At the PBE level, orthorhombic TaW₂Ti (Pmmm) (remark: without LO-TO splitting) shows a maximum zone-center phonon frequency (no LO-TO splitting) of 277 cm^-1.
At the PBEsol level, orthorhombic titanium aluminide (Pnma) (on the lattice of TiSi) shows a DOS near E_F (about ±0.2 eV) of 0.829 states/eV per atom.
According to PBEsol, B2 ruthenium aluminide (Pm-3m) (+1.6% biaxial strain in the (001) plane) has an ab-plane ρ × λ of 5.695 10⁻¹⁶ Ω m², a ρλ along the c-axis of 5.376 10⁻¹⁶ Ω m² and an average in-plane stress (tensile positive) of 5.087 GPa.
At the rSCAN level, Li4SO (P4/mmm) shows a calculated energy gap of 3.24 eV.
According to HSE06@PBE, CaZn2As2 (P-3m1) (at 4 GPa) has a calculated energy gap of 1.31 eV.
At the PBEsol level, magnesium oxide shows an average electron effective mass of 0.34 mₑ.
At the r²SCAN level, hexagonal HfMoN₂ (P-6m2) (remark: doubtful) shows an e-ph resistivity at room temperature (I ∥ ab) of 116.8 uOhm cm, a c-axis resistivity due to electron-phonon scattering at room temperature of 163.8 uOhm cm, an electron-phonon coupling constant λ of 1.473 and an electronic mean free path ℓ at room temperature of 1.157 nm.
According to PET-OMAD-S (machine-learned potential), trigonal Cs₃Br₂Cl (P-3m1) has a volume of 36.6 Å³ per atom.